| Compound | Space group | System | Functional | Result | observed |
|---|---|---|---|---|---|
| RhAsTe | P2<sub>1</sub>3 | - | r2SCAN | energy above the ground-state hull 8 meV/atom; cohesive energy E<sub>c</sub> 4.08 eV atom⁻¹; density ρ 8.50 g/cm³; formation energy with SOC -0.547 eV atom⁻¹ | RhAsTe (pyrite-type derivative): density = 8.66 g/cm³ (298 K, X-ray density) |
| zircon TbVO<sub>4</sub> | - | 300 K | r2SCAN | phonon thermal conductivity 8.6 W/m·K; k<sub>L</sub> (no isotope scattering) 8.6 W/m·K; phonon thermal conductivity for a grain size of 100 nm 5.7 W/m·K; phonon thermal diffusivity D<sub>ph</sub> 3.7 mm²/s; isochoric heat capacity Cv 2.29 MJ/(m³ K); anharmonic phonon linewidth as a percentage of phonon frequency (weighted by heat capacity) 2.1 | - |